Crystal & Case & Method & Remark & Energy barrier measured from the adsorbed state [eV] & Apparent activation energy (TS relative to the separated reactants) [eV] & Reverse reaction barrier relative to the adsorbed product state [eV] & Effective energy barrier including the desorption step (largest climb from any state to any later state) [eV] \\
\hline
H-covered Si(111) & reaction GeH3(g) + H* → GeH4(g) (abstraction by a radical) at a surface Si atom, 1.15 nm² cell & rev-vdW-DF2//r2SCAN+rVV10 & r2SCAN+rVV10 missed its lab check on barriers; a barrierless path may exist & 0.03 & -0.18 & 0.24 & 0.17 \\